Sc2Ni2Zn (P4/mbm); r2SCAN; Sc 3d orbital occupancy per atom 2.0; centroid of the occupied Sc 3d PDOS (EF = 0) -2.16 eV; Ni 3d orbital occupancy per atom 8.9; centroid of the occupied Ni 3d PDOS (EF = 0) -2.11 eV; Zn 3d orbital occupancy per atom 10; centroid of the occupied Zn 3d PDOS (EF = 0) -7.22 eV